Calculated properties

DFT (r2SCAN) run on Ga₈NiSc₂ (P4/mmm, #123) finished: plasma frequency = 5.44 eV, rms Fermi velocity = 7.51 ×10⁵ m/s, resistivity times mean free path = 13.2 ×10⁻¹⁶ Ω m², lowest plasma frequency = 3.70 eV, highest plasma frequency = 6.12 eV, resistivity times mean free path along best axis = 10.7 ×10⁻¹⁶ Ω m²